Computed values

With r2SCAN, we obtain for TiVGeC (space group P63mc, no. 186) a nearest neighbours (V–C) of 2.05 Å, a nearest neighbours (Ti–C) of 2.11 Å and a nearest neighbours (V–Ge) of 2.63 Å.

With r2SCAN, we obtain for lanthanum yttrium nitride (La4YN4) (space group C2/m, no. 12) an elastic constant (C11) of 161 GPa, an elastic constant (C12) of 47.3 GPa, an elastic constant (C13) of 36.3 GPa, an elastic constant (C22) of 169 GPa, an elastic constant (C23) of 40.2 GPa and an elastic constant (C33) of 136 GPa.